Simulation summary

RPBE run on ruthenium (Ru) [P63/mmc], periodically ordered alloy containing 1 Re_Ru per 16 Ru lattice sites, electrically neutral P-6m2 cell of Ru15Re, tensile test along [0001], fully relaxed apart from the imposed strain finished: true tensile stress σ at ε = 1% = 5.18 GPa, true tensile stress σ at ε = 2.5% = 12.5 GPa, true tensile stress σ at ε = 5% = 23.4 GPa, true tensile stress σ at ε = 7.5% = 32.5 GPa, true tensile stress σ at ε = 8.8% = 36.2 GPa, true tensile stress σ at ε = 10% = 39.6 GPa
RPBE run on zinc oxide (ZnO) [P63mc], wurtzite-type, stretched along [2-1-13] with transverse and shear stresses relaxed to zero finished: true tensile stress σ at ε = 15% = 15.5 GPa, true tensile stress σ at ε = 17.5% = 17.0 GPa, true tensile stress σ at ε = 20% = 17.8 GPa, true tensile stress σ at ε = 21.2% = 17.6 GPa
DFT (PBEsol) run on titanium trialuminide (TiAl3) [I4/mmm], D0₂₂, uniaxial tension along [001], other stresses relaxed (remark: past the first instability in r2SCAN) finished: true tensile stress σ at ε = 22.5% = 25.9 GPa, true tensile stress σ at ε = 25% = 26.5 GPa, true tensile stress σ at ε = 27.5% = 26.7 GPa, true tensile stress σ at ε = 30% = 26.6 GPa, true tensile stress σ at ε = 32.5% = 26.1 GPa
RPBE run on scandium trialuminide (Al3Sc) [Pm-3m], L12 phase, under P = −2 GPa, tensile loading along [100], remaining stress components relaxed, stress and strain referred to the hydrostatic state finished: true tensile stress σ at ε = 1% = 1.52 GPa, true tensile stress σ at ε = 2.5% = 3.62 GPa, true tensile stress σ at ε = 5% = 6.60 GPa, true tensile stress σ at ε = 7.5% = 8.88 GPa, true tensile stress σ at ε = 10% = 10.1 GPa
RPBE run on AlAs [F-43m], in uniaxial strain normal to (110), lateral lattice held finished: true tensile stress σ at ε = 18% = 13.0 GPa, true tensile stress σ at ε = 21% = 13.6 GPa, true tensile stress σ at ε = 24% = 13.8 GPa, true tensile stress σ at ε = 27% = 13.9 GPa, true tensile stress σ at ε = 30% = 13.6 GPa, true tensile stress σ at ε = 33% = 13.2 GPa
DFT (PBEsol) run on Pd2Al3 [P-3m1], D5₁₃ lattice, pulled along [10-10], other five stress components held at zero finished: true tensile stress σ at ε = 1% = 1.76 GPa, true tensile stress σ at ε = 2.5% = 4.11 GPa, true tensile stress σ at ε = 5% = 7.36 GPa, true tensile stress σ at ε = 7.5% = 10.1 GPa, true tensile stress σ at ε = 10% = 12.0 GPa, true tensile stress σ at ε = 12.5% = 13.4 GPa
DFT (PBEsol) run on tungsten carbide (WC) [P-6m2], WC structure, under uniaxial tensile stress along [2-1-13] (remark: past the first instability in r2SCAN) finished: true tensile stress σ at ε = 15% = 61.0 GPa, true tensile stress σ at ε = 17.5% = 61.6 GPa, true tensile stress σ at ε = 20% = 59.4 GPa
RPBE run on silicon carbide (SiC) [F-43m], [100] tensile test at a constant confining pressure of 4 GPa, other stresses relaxed, stress and strain measured from the hydrostatically compressed state finished: true tensile stress σ at ε = 15% = 53.3 GPa, true tensile stress σ at ε = 17.5% = 61.5 GPa, true tensile stress σ at ε = 20% = 69.2 GPa, true tensile stress σ at ε = 22.5% = 76.1 GPa, true tensile stress σ at ε = 25% = 82.1 GPa, true tensile stress σ at ε = 27.5% = 87.1 GPa
DFT (PBEsol) run on copper(I) iodide (CuI) [F-43m], under uniaxial tension along [110], all other stress components relaxed finished: true tensile stress σ at ε = 15% = 5.27 GPa
r2SCAN meta-GGA run on niobium carbide (NbC) [Fm-3m], under uniaxial tension along [110], all other stress components relaxed (remark: past the first instability in r2SCAN) finished: true tensile stress σ at ε = 10% = 37.2 GPa, true tensile stress σ at ε = 12.5% = 42.7 GPa, true tensile stress σ at ε = 15% = 46.3 GPa, true tensile stress σ at ε = 17.5% = 48.1 GPa, true tensile stress σ at ε = 20% = 49.2 GPa, true tensile stress σ at ε = 22.5% = 50.4 GPa
r2SCAN meta-GGA run on molybdenum (Mo) [Im-3m], periodically ordered alloy containing 1 Ta_Mo per 16 Mo lattice sites, Mo15Ta (Pm-3m), neutral cell, [100] uniaxial tension with lateral and shear stresses relaxed finished: true tensile stress σ at ε = 1% = 3.95 GPa, true tensile stress σ at ε = 2.5% = 9.41 GPa, true tensile stress σ at ε = 5% = 17.5 GPa, true tensile stress σ at ε = 7.5% = 24.3 GPa, true tensile stress σ at ε = 10% = 29.0 GPa, true tensile stress σ at ε = 12.5% = 31.1 GPa
r2SCAN meta-GGA run on titanium nitride (TiN) [Fm-3m], periodically ordered alloy containing 1 Cl_N per 8 N lattice sites, neutral Ti8N7Cl cell of symmetry Fm-3m, in tension along [100], other stresses relaxed finished: true tensile stress σ at ε = 1% = 4.65 GPa, true tensile stress σ at ε = 2.5% = 10.6 GPa, true tensile stress σ at ε = 5% = 17.8 GPa, true tensile stress σ at ε = 7.5% = 22.2 GPa, true tensile stress σ at ε = 10% = 24.4 GPa, true tensile stress σ at ε = 12.5% = 25.7 GPa
r2SCAN meta-GGA run on cobalt aluminide (CoAl) [Pm-3m], under uniaxial tension along [110], all other stress components relaxed (remark: run without spin, though a magnetic state lies lower at the highest stress; past the first instability in r2SCAN) finished: true tensile stress σ at ε = 27.5% = 40.0 GPa, true tensile stress σ at ε = 30% = 39.4 GPa
RPBE run on cobalt (Co) [P63/mmc], strained along the (10-10) plane normal, no lateral cell relaxation (remark: past the first instability in PBEsol) finished: true tensile stress σ at ε = 33% = 29.7 GPa, true tensile stress σ at ε = 36% = 29.0 GPa
RPBE run on gallium antimonide (GaSb) [F-43m], under uniaxial tension along [100], all other stress components relaxed finished: true tensile stress σ at ε = 15% = 7.47 GPa, true tensile stress σ at ε = 17.5% = 8.34 GPa, true tensile stress σ at ε = 20% = 9.00 GPa, true tensile stress σ at ε = 22.5% = 9.52 GPa, true tensile stress σ at ε = 25% = 9.91 GPa, true tensile stress σ at ε = 27.5% = 10.1 GPa
r²SCAN+rVV10 run on boron nitride (BN) [P63/mmc], layered hexagonal polymorph under tensile loading along [2-1-10], other stresses relaxed finished: true tensile stress σ at ε = 15% = 89.7 GPa, true tensile stress σ at ε = 17.5% = 98.1 GPa, true tensile stress σ at ε = 18.8% = 100.4 GPa, true tensile stress σ at ε = 20% = 103.6 GPa, true tensile stress σ at ε = 22.5% = 108.6 GPa
RPBE run on BAs [F-43m], in uniaxial strain normal to (100), lateral lattice held finished: true tensile stress σ at ε = 18% = 35.6 GPa, true tensile stress σ at ε = 21% = 39.3 GPa, true tensile stress σ at ε = 24% = 42.0 GPa, true tensile stress σ at ε = 27% = 43.8 GPa, true tensile stress σ at ε = 30% = 44.6 GPa, true tensile stress σ at ε = 33% = 44.8 GPa
DFT (PBEsol) run on germanium (Ge) [Fd-3m], periodically ordered alloy containing 1 P_Ge per 16 Ge lattice sites, electrically neutral R3m cell of Ge15P, tensile test along [111], fully relaxed apart from the imposed strain finished: true tensile stress σ at ε = 15% = 11.5 GPa, true tensile stress σ at ε = 17.5% = 11.9 GPa, true tensile stress σ at ε = 20% = 11.7 GPa, true tensile stress σ at ε = 22.5% = 10.6 GPa
DFT (PBEsol) run on germanium telluride (GeTe) [R3m], polar rhombohedral structure, in uniaxial strain normal to (11-20), lateral lattice held finished: true tensile stress σ at ε = 1.2% = 1.25 GPa, true tensile stress σ at ε = 3% = 2.92 GPa
RPBE run on indium phosphide (InP) [F-43m], periodically ordered alloy containing 1 Si_P per 8 P lattice sites, electrically neutral F-43m cell of In8P7Si, tensile test along [111], fully relaxed apart from the imposed strain finished: true tensile stress σ at ε = 15% = 8.98 GPa, true tensile stress σ at ε = 16.2% = 8.95 GPa, true tensile stress σ at ε = 17.5% = 8.67 GPa
DFT (PBEsol) run on titanium dioxide (TiO2) [P42/mnm], rutile-type, tension parallel to [100] (other stress components fully relaxed) (remark: past the first instability in r2SCAN) finished: true tensile stress σ at ε = 32.5% = 32.1 GPa, true tensile stress σ at ε = 35% = 30.9 GPa
DFT (PBEsol) run on Cu [Fm-3m], ordered alloy with Bi on 1 of 16 Cu sites, neutral Cu15Bi cell of symmetry Im-3m, in tension along [110], other stresses relaxed finished: true tensile stress σ at ε = 1% = 1.03 GPa, true tensile stress σ at ε = 2.5% = 2.31 GPa, true tensile stress σ at ε = 5% = 3.40 GPa, true tensile stress σ at ε = 6.2% = 3.58 GPa, true tensile stress σ at ε = 6.8% = 3.64 GPa, true tensile stress σ at ε = 7.5% = 3.60 GPa
r2SCAN meta-GGA run on titanium aluminide (TiAl) [P4/mmm], L1₀, uniaxial strain perpendicular to (110), in-plane lattice clamped (remark: past the first instability in r2SCAN) finished: true tensile stress σ at ε = 12% = 16.2 GPa, true tensile stress σ at ε = 15% = 18.2 GPa, true tensile stress σ at ε = 18% = 19.5 GPa, true tensile stress σ at ε = 21% = 20.4 GPa, true tensile stress σ at ε = 24% = 20.8 GPa, true tensile stress σ at ε = 27% = 20.9 GPa
r2SCAN meta-GGA run on platinum dialuminide (PtAl2) [Fm-3m], fluorite structure, [111] tension superimposed on a constant hydrostatic tension of 2 GPa, other stress components relaxed, stress and strain relative to the hydrostatic state finished: true tensile stress σ at ε = 1% = 1.33 GPa, true tensile stress σ at ε = 2.5% = 3.10 GPa, true tensile stress σ at ε = 5% = 6.06 GPa, true tensile stress σ at ε = 7.5% = 8.70 GPa, true tensile stress σ at ε = 10% = 10.8 GPa, true tensile stress σ at ε = 12.5% = 12.2 GPa